Simulation summary

tungsten oxide (W17O47) (space group P2/m, no. 10) by PBEsol+SOC → calculated energy band gap 0.00 eV
tantalum vanadium iridium antimonide (Ta5VIrSb) (space group Pmm2, no. 25) by SevenNet-l3i5 (machine-learned potential) → shear modulus (VRH average) 47.18 GPa, Hill Young's modulus EH 130.8 GPa, ν_VRH 0.387, polycrystalline longitudinal sound velocity 4.121 km s⁻¹, vt (polycrystal) 1.772 km s⁻¹, θD from the mean sound velocity 229.4 K